{"formula": "PbSi3C2Ge2", "sg": "P3m1, no. 156", "case": "under 4 GPa", "xc": "rev-vdW-DF2", "V/N [Å3/atom]": 16}
{"formula": "Pd2GeSi", "sg": "P4/mmm, no. 123", "case": "under 8 GPa", "xc": "BLYP", "V/N [Å3/atom]": 16}